Computed values

At the optB86b-vdW level, 4L WS2 in the AbA/CaC/AbA/BcB stacking sequence (registry given bottom first, anions in caps) (remark: not checked against measurements) shows an interlayer gap d between layers 1 and 2 from the bottom, measured between facing atomic planes of 3.068 Å, an interlayer gap d between layers 2 and 3 from the bottom, measured between facing atomic planes of 3.065 Å and an interlayer gap d between layers 3 and 4 from the bottom, measured between facing atomic planes of 3.067 Å.
At the r2SCAN+rVV10 level, a 7-layer stack of BN in Ab Bc Ca Ab Bc Ca Ab stacking (registry given bottom first, anions in caps) shows an interlayer gap d between layers 1 and 2 from the bottom, measured between facing atomic planes of 3.277 Å, an interlayer gap d between layers 2 and 3 from the bottom, measured between facing atomic planes of 3.263 Å, an interlayer gap d between layers 3 and 4 from the bottom, measured between facing atomic planes of 3.260 Å, an interlayer gap d between layers 4 and 5 from the bottom, measured between facing atomic planes of 3.260 Å, an interlayer gap d between layers 5 and 6 from the bottom, measured between facing atomic planes of 3.263 Å and an interlayer gap d between layers 6 and 7 from the bottom, measured between facing atomic planes of 3.277 Å.
At the optB86b-vdW level, a 3-layer stack of MoS2 in AbA BaB AbA stacking (sites lettered from the bottom, anions in capitals) (remark: not checked against measurements) shows an interlayer gap d between layers 1 and 2 from the bottom, measured between facing atomic planes of 3.058 Å and an interlayer gap d between layers 2 and 3 from the bottom, measured between facing atomic planes of 3.058 Å.